{"formula": "aqueous reaction Hf(OSiH3)2(OH)-OSiH3 + H3PO4 (Hf–O cleavage, Hf silicate cluster model)", "case": "3 further explicit waters, etchant at 1 mol/L, a path on which the metal first binds the new group", "xc": "r²SCAN-D4/SMD//B3LYP-D4", "remark": "this method missed its lab check; includes the metal's uptake of water; the metal may hold too few waters; forms with a further bridge, which can be much lower, were left out", "G_rel of the reactant complex (RC) at 25 °C, with the infinitely separated reactants set to zero [kJ/mol]": -62.5, "activation free energy from the separated reactants to the first transition state (Hf–O bond formation) at 25 °C [kJ/mol]": -20.5, "free-energy difference at 25 °C (first intermediate, with the bond intact and a non-water entering group attached to the metal, minus separated reactants) [kJ/mol]": -85.4, "Gibbs energy ΔG at 25 °C of transition state 2 (2 hydrogen transfers) referenced to infinitely separated reactants [kJ/mol]": -66.6, "ΔG of the second intermediate vs. separated reactants (bond intact, new ligand other than H2O on the metal, 25 °C) [kJ/mol]": -68.7, "G(TS3, Hf-O breaking) − ΣG(isolated reactants) at 25 °C [kJ/mol]": -29.3}